First-principles data

N12 run on IrRh7 (Fm-3m, no. 225), neutral point defect Va_Ir, 32 atoms/cell finished: density of states within about 0.4 eV of the Fermi energy = 1.409 states/eV per atom
PBEsol run on AmCl3 (P63/m), neutral Cl vacancy, 24-atom cell (remark: doubtful) finished: density of states within about 0.4 eV of the Fermi energy = 1.762 states/eV per atom, spin polarization ratio near the Fermi energy = 100 %
r²SCAN run on Co2AlGe2 (P-3m1, no. 164), (0001) face, thickness t = 4.7 Å finished: calculated VBM–CBM gap = 0.0 eV
PBEsol run on Sc3Pt3CuGe2 (P-62m), (10-10) surface, 11.4 Å film finished: surface energy γ = 1.9 J/m^2
PET-OMat-S (machine-learned potential) run on TiNbCN (I4_1md, no. 109), point defect Mo_Nb, 1 in every 8 substituted finished: substitution energy = 1.3 eV
r²SCAN run on HfTa4Nb5 (P4/mmm, no. 123), (101) face, thickness t = 9.7 Å finished: WF = 3.7 eV
MS0 run on IrPdZnSn (I-4m2, no. 119), (100) face, thickness t = 12.4 Å finished: WF = 4.6 eV
HSE06 run on ordered Mg0.5Hg0.5S, thin (010)-oriented layer, around 9 Å in thickness, indices relative to the ordered structure's axes, outermost Hg exchanged for Pb finished: calculated VBM–CBM gap = 2.3 eV
HSE06 run on VB2, thin (10-11)-oriented layer, ~8 Å thick, outermost V replaced by Hf finished: density of states within about 0.2 eV of the Fermi energy = 0.227 states/eV per atom
PBEsol run on Hf6PdSb (Pm-3, no. 200) finished: compression modulus = 128 GPa
PBEsol+SOC run on LiTaCoAl (F-43m, no. 216), neutral point defect Li_Ta, 32 atoms/cell (remark: doubtful: the moment doesn't fit the electron count, so bands are partly filled on this k-mesh) finished: M_tot per cell = 2.175 μ_B, maximum atom-resolved spin moment = 0.237 μ_B, largest single-atom μ_orb (magnitude) = 0.014 μ_B
HSE06 run on MgAu8Al2 (P-1), neutral Au vacancy (13-fold site), 33-atom cell, from the pure elements (remark: doubtful: it includes the strain energy of another functional's geometry) finished: formation energy E_f = 0.7 eV
PBEsol run on In2HfSiO7 (Cm, no. 8) finished: lowest Γ-point phonon frequency excluding acoustic modes (imaginary reported as negative) = 75.07 cm^-1
PBEsol run on Y6PtZn5 (Cmmm, no. 65) finished: Debye temperature from elastic wave velocities = 273.9 K
MACE-MPA-0 (machine-learned potential) run on Hf2Zr2S5O (Cm, no. 8) finished: volume = 19 Å³/atom
r²SCAN run on FeIr2Rh (Pmm2, no. 25), (110) face, thickness t = 6.5 Å (remark: not the ground state) finished: WF = 5.2 eV
rVV10 run on SnSb2Te4 (R-3m, no. 166), point defect As_Sn, 1 in every 4 substituted finished: calculated gap between the highest occupied and lowest unoccupied levels = 0.000 eV
v2-sregTM run on La2CoPdGe2N2 (P-4m2) finished: density of states within about 0.4 eV of the Fermi energy = 0.387 states/eV per atom
HSE12 run on MgCdSSe (P3m1, no. 156) finished: calculated smallest direct gap = 3.092 eV
HSE06 run on PdIn (P6/mmm, no. 191), point defect Mg_In (site 2 of 2), 1 in every 18 substituted finished: density of states within about 0.4 eV of the Fermi energy = 0.340 states/eV per atom
HSE06 run on Fe3Co3Pt2 (Fmmm, no. 69) (remark: doubtful: it relaxed to a cell whose proportions differ from the given one's by over 8%) finished: polycrystalline longitudinal sound velocity = 4.744 km s⁻¹, transverse elastic wave velocity in the polycrystal = 2.454 km s⁻¹, Debye temperature from elastic wave velocities = 345.1 K
HSE06 run on Ge2Si (P21), (001) surface, 11.7 Å film, hydrogen-capped finished: film thickness t between the outermost non-hydrogen atom centers = 10.76 angstrom, minimum interatomic distance excluding H atoms = 2.370 angstrom
r²SCAN+D4 run on orthorhombic LuGaO3, (100) face, thickness t = 11.0 Å finished: electron affinity (EA) = 3.3 eV
BLYP run on BaIrRhGa5 (C2/m) finished: density of states within about 0.4 eV of the Fermi energy = 0.439 states/eV per atom
r²SCAN+SOC run on Ta6RhPt5 (Immm), (001) surface, 5.9 Å film finished: density of states within about 0.2 eV of the Fermi energy = 0.727 states/eV per atom
r²SCAN run on WRh3 (P6_3/mmc, no. 194), point defect Ru_W, 1 in every 6 substituted finished: density of states within about 0.4 eV of the Fermi energy = 0.857 states/eV per atom
AM05 run on PdNi3GeSi (P3m1, no. 156), (11-20) face, thickness t = 4.0 Å (remark: doubtful: it includes the strain energy of another functional's geometry) finished: surface energy γ = 1.9 J/m^2
PET-OMAD-S (machine-learned potential) run on Ag7Sn (Fm-3m), neutral C interstitial, 32-atom cell, Ag-rich finished: formation energy E_f = 4.0 eV
HISS run on Ba3SrTa2O9 (P-3m1, no. 164), point defect Al_Ta, 1 in every 4 substituted finished: calculated gap between the highest occupied and lowest unoccupied levels = 2.636 eV, M_tot per cell = 2 μ_B, maximum atom-resolved spin moment = 0.618 μ_B
r²SCAN run on Mg3Nb6O11 (P-3m1, no. 164), point defect Ni_Nb, 1 in every 12 substituted (remark: doubtful: the result may have an error that comes from the set-up or the analysis) finished: average nearest-neighbor distance at the 5-coordinate dopant site = 2.330 angstrom
r²SCAN run on Fe2Co2Ni (R3m, no. 160) finished: net magnetic moment μ = 2.0 Bohr magnetons per atom
r²SCAN run on TaNb2WS8 (R3m, no. 160), point defect Cl_S (site 5 of 8), 1 in every 24 substituted finished: density of states within about 0.4 eV of the Fermi energy = 0.486 states/eV per atom